CaYPt2 [Fm-3m], (110) surface, 7.3 Å film; r2SCAN+SOC; WF: 3.24 eV
Au2 Ba1 Mg1 Zn1(100) [I4̄m2, no. 119], 8.7 Å slab; r2SCAN+SOC; WF: 3.30 eV
Ni1 Ti3(001) [Cmcm, no. 63], 4.1 Å slab; HSE12s; WF: 3.88 eV
Ba1 P2 Pt2 Y1(112̄0) [P3̄m1, no. 164], 8.2 Å slab; v2-sregTM; WF: 3.66 eV
Cu2 La1 P2(101̄1) [P3̄m1, no. 164], 12.1 Å slab; r2SCAN meta-GGA; WF: 4.03 eV
Pt2AuGa2 [P4/mbm], (100) surface, 14.8 Å film; r2SCAN+D3(BJ)-ATM; WF: 4.94 eV
Au1 Ge1 La2(110) [Fm3̄m, no. 225], 5.3 Å slab; r2SCAN+SOC; WF: 2.85 eV
Ag1 Au6 In2(100) [P4₂/mnm, no. 136], 8.9 Å slab; vdW-DF-cx; WF: 4.38 eV
ordered Ba₀.₅Sr₀.₂₅Ca₀.₂₅(110) [F4̄3m, no. 216], 13.3 Å slab; HSE06 hybrid DFT; WF: 2.50 eV
Cr2 Rh3 Zn1(101) [P4/mmm, no. 123], 8.5 Å slab; r2SCAN meta-GGA; WF: 4.07 eV
SrPt2InSb [P21/m], (010) surface, 4.5 Å film; DFT (PBEsol); WF: 3.23 eV
O2 Zr3(101̄1) [R3̄c, no. 167], 6.9 Å slab; DFT (PBEsol); WF: 2.96 eV
B2 Co1 Nb1(010) [Pnma, no. 62], 4.7 Å slab; r2SCAN meta-GGA; WF: 4.53 eV
1T-TiSSe [P3m1], sheet, 3 layers; DFT-LDA (remark: doubtful); WF: 5.74 eV
Y3CuO [Cmcm], (100) surface, 7.1 Å film; DFT (PBEsol); WF: 2.92 eV
Ir2 Si1(100) [Pnma, no. 62], 13.1 Å slab; HSE06 hybrid DFT; WF: 4.92 eV
Co2 Sc2 Zn1(100) [Immm, no. 71], 5.9 Å slab; r2SCAN meta-GGA; WF: 4.00 eV
Sc5SnTe5 [C2/m], (100) surface, 12.2 Å film; HSE06 hybrid DFT; WF: 3.76 eV
B2 Mo1 Ni1, (001) film, thickness ≈ 13 Å, indices referred to the ordered cell, Ir substituted for the outermost Ni; r2SCAN meta-GGA; WF: 4.82 eV
As4 Mo1 V1(010) [Cm, no. 8], 9.8 Å slab; DFT-LDA; WF: 4.77 eV
As2 Cu2 La1 Sr1(112̄0) [P3̄m1, no. 164], 6.2 Å slab; r2SCAN+SOC; WF: 3.11 eV
Cu2 Gd1 In1, (110) film, ~9 Å thick, outermost Gd replaced by Hf; PBEsol+SOC; WF: 4.43 eV
MgInSnBi, (110) film, about 7 Å thick (on the ordered crystal's own axes), with Tl for the outermost In; HSE03 (remark: doubtful: this k-mesh is coarse for a metal); WF: 3.95 eV
Ca4 N1 Sn2, (001) film, thickness ≈ 7 Å, indices referred to the ordered cell, Sr substituted for the outermost Ca; r2SCAN meta-GGA; WF: 2.94 eV
Sb1 Ta1 Ti1(001) [I4/mmm, no. 139], 14.3 Å slab; HSE06 hybrid DFT; WF: 3.59 eV
Cr1 Ta12(101̄1) [R3̄m, no. 166], 4.6 Å slab; r2SCAN meta-GGA; WF: 4.08 eV
O3 Rb1(010) [P2₁/c, no. 14], 8.5 Å slab; DFT (PBEsol); WF: 4.00 eV
Ba1 Ca1 Ga2 Pt2(112̄0) [P3̄m1, no. 164], 4.4 Å slab; vdW-DF; WF: 2.63 eV
Cu1 Ge1 O3(010) [P2₁/c, no. 14], 13.5 Å slab; DFT (PBEsol); WF: 6.45 eV
Ag4 Pt7(001) [C2/m, no. 12], 13.4 Å slab; r2SCAN meta-GGA; WF: 5.45 eV
Ag3 Mg1(0001) [P6₃/mmc, no. 194], 4.7 Å slab; r2SCAN+SOC (remark: doubtful); WF: 4.08 eV
Mo8 Ta1(100) [I4/mmm, no. 139], 9.4 Å slab; r2SCAN+SOC; WF: 3.89 eV